Calculated properties

Compound	Symmetry	Case	experiment	Method	Remark	E_vac − E_CBM [eV]
monoclinic Li2CO3	-	(001) surface, 8.7 Å thick layer	-	PBEsol	-	1.0
tetragonal ZrO2	-	(100) surface, 7.2 Å thick layer	ZrO2 (phase not stated): electron affinity = 2.4 eV	PBEsol	-	2.5
InGaSe2	Cm	nanosheet, 4-layer-thick film	-	r2SCAN+rVV10	doubtful	4.0
WSSe	-	neutral S vacancy in a sheet, simulation box of 36 atoms	-	PBEsol	doubtful	3.8
GaAlN2	-	thin (11-20)-oriented layer, ≈8 Å thick, Ga → B substitution at the outermost Ga sites	-	LDA	-	3.3
wurtzite BeSe	-	(11-20) surface, 14.6 Å thick layer	-	rSCAN	-	2.7
CuAlTe2	I-42d	(110) surface, 6.5 Å film	-	revPBE	-	4.5
ZrOSe	P4/nmm	(100) surface, 5.5 Å film	-	PBEsol	-	4.0
In4Se3S	Cm	nanosheet, 1 ML	-	r2SCAN+D3(BJ)	doubtful	4.2
ScInN2	-	thin (11-20)-oriented layer, thickness ≈ 7 Å	-	PBEsol	-	3.3
3R-MoSSe	R3m	nanosheet, 3-layer-thick film	-	PBE+D3(BJ)	doubtful	3.6
antifluorite Mg2Pb	-	(111) surface, 4.0 Å thick layer	-	r2SCAN	-	3.3
WMoO6	Amm2	nanosheet, 1 ML	-	rev-vdW-DF2	doubtful	8.2
SnGeO4	P21/c	(010) surface, 7.4 Å thick layer	-	HSE06@PBE	-	6.2
In3As2Sb	I-4m2	(100) surface, 6.6 Å thick layer	-	SCAN	-	4.4
LiAlO2	P41212	(001) surface, 9.4 Å film	-	HSE06@PBE	-	2.2
AlGa5Se6	-	nanosheet	-	LDA	doubtful	4.3
tetragonal SnO	-	nanosheet, 2-layer-thick film	SnO (P4/nmm): electron affinity = 3.8 eV (printed film about 4 nm thick, UPS)	rev-vdW-DF2	-	3.6
rock-salt CdO	-	(001) surface, 18.8 Å thick layer	-	r2SCAN	-	4.8
3R-AgAlO2	-	(11-20) surface, 7.3 Å thick layer	-	PBE	-	3.8
Sn3S2Te3Se	-	nanosheet	-	HSE06	doubtful	5.2
CdI2	-	S substituting for I in a sheet, under +1% of biaxial strain in its plane, 7.14% S	-	PBEsol	-	6.2
InGaSSe	-	nanosheet	-	r2SCAN	doubtful	3.9
MgCdTe2	P3m1	(11-20) surface, 6.9 Å thick layer	-	PBEsol	-	3.4
rhombohedral MoS2	-	nanosheet, 2-layer-thick film	MoS2 (P63/mmc): electron affinity = 4 eV	HSE06@PBE	doubtful	3.8
Al3PAsSb	Cm	(010) surface, 6.1 Å film	-	PBE	-	5.0
pyrite-type OsS2	-	(001) surface, 11.2 Å thick layer	-	PBEsol	-	4.6
SiGe	C2/c	(001) surface, film thickness: 4.8 Å, termination: H	-	r2SCAN	-	2.9
Cd2SSe	R-3m	(11-20) surface, 7.8 Å thick layer	-	PBE	-	4.9
LiBr	-	(001) film, about 14 Å thick	-	PBE	-	1.2
CuPt-ordered Ga2PAs	R3m	(11-20) surface, 6.0 Å thick layer	-	PBE0@PBE	-	4.3
alpha-NaFeO2-type KBiS2	-	(11-20) surface, 6.1 Å thick layer	-	PBEsol	-	3.4